ZnCd4S2Te3 (R3m) by DFT (PBEsol) → formation energy per atom -0.46 eV/atom
Hf3C2O (No. 164) by r2SCAN-L → volume per atom 12.3 A^3/atom
BaHfP2O8 (P-3m1), +1.5% biaxial strain in the (0001) plane, other dimensions held by r2SCAN meta-GGA → lowest ω_opt(Γ) (< 0 if imaginary) 33.61 cm⁻¹, direction-averaged optical dielectric constant 2.832, zero-frequency electronic refractive index (directional average) 1.683, birefringence (ne − no) -0.014
intermetallic Nb5Mo3 (No. 65) by HSE06 hybrid DFT → volume per atom 16.7 A^3/atom